Calculated properties

DFT (r2SCAN) run on zinc blende gallium phosphide, Pt substituting for Ga (Pt_Ga), in its lowest form at each charge (remark: the spin is unsure; not checked against measurements) finished: isotropic elastic dipole in charge state 0 (positive for lattice expansion) = -0.7 eV
hybrid DFT (HSE06) run on wurtzite gallium nitride [No. 186], Mn substituting for Ga complexed with Si substituting for Ga (Mn_Ga–Si_Ga), charge +1, spin 2, about Cs symmetry, nucleus: Si with 4 N at 1.75 to 1.79 Å, part of the defect, 3.2 Å from the atom with the most spin finished: net unpaired spin inside the atomic Voronoi polyhedron = 0.009 electrons, Ns↑ − Ns↓ in the atom's PAW sphere = 0.001 electrons, PAW-sphere p spin population of the atom = 0.002 electrons, d-projected spin magnetization within the atom's PAW sphere = 0.002 electrons
hybrid DFT (HSE06) run on GaAl₃P₄ [No. 215], Sn substituting for P (Sn_P), an ordered alloy finished: d_min(Sn–Ga), q = +2 = 2.76 Å, displacement of Sn from the lattice site in charge state +2 = 0.01 Å, d_min(Sn–Al), q = +1 = 2.63 Å, displacement of Sn from the lattice site in charge state +1 = 0.05 Å, d_min(Sn–Ga), q = 0 = 2.55 Å, displacement of Sn from the lattice site in charge state 0 = 0.08 Å
PBEsol ΔSCF on r2SCAN geometries run on cubic boron arsenide, Si substituting for As complexed with Si substituting for B (Si_As–Si_B), charge 0, atom: Si with 1 Si at 2.24 Å and 3 As at 2.28 Å, part of the defect (remark: such values missed their lab check; one k-point can split like atoms by about 0.3 eV; the frozen core may make Si's shifts 10 to 20% too large) finished: Si 2p core-level binding energy shift relative to substitutional Si on the B site in charge state +1 = -0.92 eV
PBE0-D3(BJ)/SMD//B3LYP-D4 with 12 explicit outer waters run on In(C₂H₃O₂)₂(H₂O)₄+ + C₂H₃O₂- = In(C₂H₃O₂)₃(H₂O)₃ + H₂O (aqueous), ligand, in any protonation state: acetate (remark: the same calculation in ωB97M-V/SMD missed its lab check; the method's mean absolute error on like measurements is 3.3 log units) finished: base-10 logarithm of the binding constant K at 25 °C = 3.5
r2SCAN+rVV10 run on Ge(111):H (1 H per top Ge), etch step (*Ge)SiH3 + H2O(g) → *GeH + SiH3(OH)(g) (H2O breaking the last Si-Ge back bond), 1.25 nm² cell (remark: this method missed its lab check on barriers) finished: activation barrier relative to the adsorbed reactants = 1.20 eV, transition-state energy relative to the separated reactants = 1.06 eV, E(TS) − E(adsorbed products) = 1.64 eV, largest forward energy span between any two states of the reaction profile, including desorption = 1.20 eV
r2SCAN+rVV10 run on parallel-plate capacitor of wurtzite-type Al₀.₈₆B₀.₁₄N(0001) with both Mo(111) plates grounded, 8 cation planes thick, ordered alloy with zigzag chains of the rarer cation, bcc Mo strained to fit the film, abrupt single-domain model (remark: the same calculation in HSE06 missed its lab check) finished: electron barrier height for polarization directed away from the interface = 3.20 eV, conduction-band offset from the electrode Fermi level (P toward the interface) = 2.38 eV, hole SBH at the interface on the tail side of the polarization vector = 1.85 eV, φBp at the interface where P points from the film into the electrode = 2.67 eV
RPBE on r2SCAN geometries run on interstitially incorporated K in amorphous Ru₇₂B₂₈, relaxed from the largest voids, mean over sites (remark: the same calculation in r2SCAN missed its lab check; a learned potential made the glass; other atoms move most in some hops; single hops understate the barrier to diffusion) finished: smallest single-jump activation barrier = 2.35 eV
optB86b-vdW on r2SCAN geometries run on OsAl [No. 221], Cd diffusing by the vacancy mechanism, on Os's site, paired with a vacancy of Os (remark: not checked against measurements; an upper bound; activation energies built on it missed their lab check) finished: 3D migration barrier = 2.95 eV, E_saddle,max (solute hops) − E_min (solute–vacancy pair) = 1.76 eV
HSE06 ΔSCF on r2SCAN+rVV10 geometries run on fluorinated ZnO(10-10) (wurtzite) with F at 11.9 per nm², C atom (bonded to 3 F and C; one of 2 alike) of intact adsorbed hexafluoroacetylacetone (enol), coverage 0.75 per nm² (remark: not checked against measurements; the surface is metastable, as it has a lower form; at best metastable, as a reacted form is lower; a bond of the surface opens) finished: ΔBE(C 1s) relative to the C bonded to 3 F and C in gaseous hfacH, average of 2 such atoms = 0.19 eV
r2SCAN+rVV10 run on Ir(111) with a (2×2) O adlayer at quarter-monolayer coverage in fcc hollows, band of the antisymmetric deformation of CH3 bonded to C (mixed with the bend of CH bonded to two C and Ru; 2 modes per cell) at the reacting site after the step Ru(EtCp)2 → C14H17Ru* + H* (Ru(EtCp)2 dissociates at a C-H bond of an ethyl's CH3), 1.0 nm² cell (remark: such values missed their lab check in r2SCAN+rVV10; the product may have lower forms) finished: harmonic vibrational frequency of the band's lowest mode = 1471 cm^-1, harmonic wavenumber of the highest mode in the band = 1482 cm^-1
ωB97X-D3(BJ) run on CuCl + GeH₃ → Cu + GeH₃Cl (abstraction, gas phase) finished: ΔS‡(298 K, 1 bar) relative to separated reactants on the doublet surface = -132.6 J/(mol K), ΔZPVE from the separated reactants to the doublet TS = 6.9 kJ mol⁻¹
LDA on r2SCAN+rVV10 geometries run on shorted parallel-plate capacitor made of (0001)-oriented WZ Ga₀.₆₇Sc₀.₃₃N and (111)-oriented, tantalum-terminated TaC electrodes, 8 cation planes thick, ordered alloy with zigzag chains of the rarer cation, rock-salt TaC strained to fit the film, abrupt single-domain model (remark: the same calculation in r2SCAN+rVV10 missed its lab check; includes any change in the interface's bonding) finished: n-type Schottky barrier for P away from the electrode relative to P toward it = 0.75 eV
G0W0@ωB97X-D3(BJ)//ωB97X-D3(BJ) run on gaseous AuCl2, name: gold dichloride (remark: not checked against measurements) finished: EB of occupied level 1 (numbered from the HOMO, degenerate levels grouped) = 10.7 eV, EB of occupied level 2 (numbered from the HOMO, degenerate levels grouped) = 11.0 eV, EB of occupied level 3 (numbered from the HOMO, degenerate levels grouped) = 11.3 eV, EB of occupied level 4 (numbered from the HOMO, degenerate levels grouped) = 11.4 eV, EB of occupied level 5 (numbered from the HOMO, degenerate levels grouped) = 11.6 eV, EB of occupied level 6 (numbered from the HOMO, degenerate levels grouped) = 12.3 eV
RPBE on rescaled r2SCAN geometries run on Ti [P63/mmc], free-standing 0.93 nm thick (0001) film, 4 atomic layers (remark: the relaxation wasn't fully converged; functionals differ widely on its moments) finished: largest local magnetic moment on any atom = 0.67 μ_B, lowest site magnetic moment (largest moment taken as positive) = -0.11 μ_B, Σμ_i over all atoms in the 4-atom cell = 1.12 μ_B
RPBE//rev-vdW-DF2 run on the reaction Si2Cl6* → 2 SiCl3* on Ni/Si-terminated NiSi(111) precovered with 1.7 CH2CHCH2 per nm², 1.16 nm² cell (remark: the layer rearranges into a higher form than its reference, and a lower one may exist; DFT didn't follow the whole path; the reactant is unbound in this method, so this means little) finished: barrier height from the adsorbed reactant to the transition state = 2.14 eV
r2SCAN ΔSCF on r2SCAN+rVV10 geometries run on bare Cu(100), C atom (in C5O5W; bonded to O and W, and to Cu of the surface; one of 4 alike) of reacted W(CO)6 (split into C5O5W (on Cu) and CO (on Cu)), coverage 0.99 per nm² (remark: its lab check passed, but had no case like this; other products may be lower) finished: EB(C 1s) (EF = 0, calibrated to one experimental line) = 285.98 eV
hybrid DFT (HSE06) run on nitrided 4H-SiC(11-20)/SiO₂ stack, O atom (bonded to 2 Si at 1.60 to 1.62 Å with an angle of 123°; 5.4 Å from the defect's centre; 3.3 Å into the amorphous SiO2 from the other interface) at interstitial H (charge -1; 3.5 Å into the amorphous SiO2 from the interface) in a stack (remark: one small model of the interface) finished: net charge on O from ground-state IAO population analysis = -0.93 e
HSE06 ΔSCF on r2SCAN geometries run on 4H-silicon carbide [No. 186], Mg substituting for Si complexed with a C-site vacancy (Mg_Si–V_C), 4H polytype, charge 0, on the C site with 4 Si at 1.88 to 1.90 Å and the Si site with 4 C at 1.88 to 1.89 Å, atom: C with 3 Si at 1.81 to 1.83 Å and 1 Mg at 2.08 Å, 2.1 Å from the defect (remark: such values missed their lab check) finished: carbon 1s core-electron binding energy minus its value at the same site in the defect-free lattice = -1.25 eV, C 1s XPS chemical shift vs. the mean of all carbon sites in the defect-free crystal = -1.28 eV
r2SCAN on r2SCAN+rVV10 geometries run on silicon (100) surface (2×1) whose dimers each carry one hydrogen atom and one NH₂ group, with all the groups on the same side of the row, Xe atom (no bond to the surface) of reacted XeF2 (split into Xe (with no bond to the surface) and 2 × F (on Si)), coverage 0.85 per nm² (remark: other products may be lower) finished: initial-state Bader charge of Xe (no core hole) = 0.01 e, Q_Bader of Xe (final state, incl. core-hole charge) = 0.97 e, core-hole-induced increase in the adsorbate's Bader electron count (overestimates CT) = 0.08
r2SCAN ΔSCF run on amorphous In-Ga oxide (In:Ga = 3:1), Ga atom (with a share of the trapped electrons; neighbours O at 1.88, 1.88 and 1.93 Å; nearest metal Ga at 2.56 Å; 1.51 Å from the defect) at an O vacancy (charge 0; the missing O was bonded to 2 In and 2 Ga; nearest metals Ga at 1.5 Å, Ga at 1.7 Å, In at 2.5 Å, In at 2.7 Å and In at 3.6 Å) (remark: not checked against measurements; a learned potential made the glass) finished: XPS chemical shift ΔEb of the Ga 2p level relative to its mean in the defect-free film = -0.11 eV
rev-vdW-DF2//r2SCAN+rVV10 run on Ge(110) surface with all other surface sites capped by H, reaction F* + H* → HF(g) (recombinative desorption) at two bonded surface atoms (Ge-F and Sn-H), 1.36 nm² cell (remark: r2SCAN+rVV10 missed its lab check on barriers) finished: ΔE‡ = 1.73 eV, reverse activation barrier measured from the adsorbed final state = 1.05 eV
DFT (r2SCAN) run on HfZrO4 [P-1], Cu on Zr's site, an ordered alloy (remark: this charge state isn't settled) finished: net atomic charge of Cu from Bader analysis, defect charge state +3 = 1.33 e
r2SCAN+rVV10 run on V_S–F complex near the a-SiO₂/1L-MoS₂ interface, 1.5 Å into the monolayer MoS2 from interface 1 (remark: one site in one model; not checked against measurements) finished: binding energy (positive if bound) relative to interstitial F 0.3 Å into the amorphous SiO2 (Fermi level at the VBM of monolayer MoS2) = 3.24 eV
HSE06 ΔSCF on r2SCAN+rVV10 geometries run on amorphous Al₂O₃ surface with OH at an areal density of 7.2 nm⁻², C atom (bonded to 3 H and C; one of 8 alike) of intact adsorbed Ti(OiPr)4, coverage 0.45 per nm² (remark: its lab check passed, but had no case like this; one small patch, and a learned potential made the glass; the surface is metastable, as it has a lower form; a bond of the surface opens) finished: C 1s binding energy (referenced to the vacuum level of the adsorbate-free surface, calibrated to one measured line) = 290.15 eV
ωB97X-D3(BJ) run on ScBr₃ + SiH₂I₂ → ScBr₂I + SiH₂BrI (gas-phase ligand exchange) finished: interatomic distance R(Sc-I) of the newly created bond in the first product = 2.61 Å, first-product Mayer bond order for the newly created Sc–I bond = 1.19, Hirshfeld partial charge on the Sc atom of the first product = 0.55 e, d(Si–Br) of the new bond in the second product = 2.20 Å, Mayer bond order of the second product's new silicon–bromine bond = 1.17, Hirshfeld charge on Si in the second product = 0.27 e
DFT (r2SCAN) run on argutite (germania), Al substituting for Ge complexed with Si substituting for Ge (Al_Ge–Si_Ge), charge -1, atom: Si with 6 O at 1.76 to 1.85 Å, part of the defect finished: ground-state partial charge on silicon from Bader analysis = 3.25 e
DFT (r2SCAN) run on P replacing Ni at the coincident-site interface formed by Si-terminated NiSi₂(111) and Ta-terminated WC-type TaN(0001), substituting for Ni 0.8 Å from the interface plane, one solute atom per 0.88 nm², matched at 7:12 surface cells, rotated by 10.9°, TaN strained by -1% and -1% (remark: not checked against measurements; an idealized interface, with no sites tried inside the TaN) finished: E_seg relative to a substitutional site in bulk NiSi₂ (negative if bound) = -1.22 eV
HISS + one-dimensional multiphonon theory with HSE06 coupling run on β-silicon nitride, Ge substituting for Si complexed with P substituting for Si (Ge_Si–P_Si), net spin 0 μB at charge -1 and 1 μB at charge -2, in a metastable form at charge -2 (remark: it has rearranged away from the named sites; one charge is never the lowest (negative U); such values missed their lab check badly, and real capture can be far faster) finished: direct non-radiative multiphonon capture cross-section for electrons at 300 K, defect initially in charge state -1 = 2e-19 cm²
DFT (r2SCAN) run on CoSi2 [Fm-3m], Pd on Si's site, rich limits set by the pure elements or spontaneous vacancies, ignoring other compounds (remark: not checked against measurements) finished: heat of solution of bulk palladium at the Co-rich limit = 0.74 eV, heat of solution of bulk palladium at the Si-rich limit = 1.35 eV
r2SCAN on HSE06 geometries run on zinc-blende SiGe [F-43m], Mn on Si's site, an ordered alloy, charge 0, spin 3/2, about C3v symmetry, nucleus: Si with 4 Ge at 2.38 to 2.40 Å, 3.92 Å from the atom with the most spin, mean of 3 alike (remark: may be spin-contaminated; sensitive to the k-mesh; the isotropic part lacks core polarization) finished: ²⁹Si Fermi contact term = -4.74 MHz, axial component b of the ²⁹Si hyperfine tensor (A∥ = a + 2b) = -0.27 MHz
DFT (PBEsol) run on ZrO₂, tetragonal, S.G. P42/nmc, cation sites 3.12% Sr and 6.25% Nb, stress-free, one quasi-random Zr29Nb2SrO64 cell (remark: not checked against measurements) finished: average high-frequency dielectric constant ε∞ = 5.60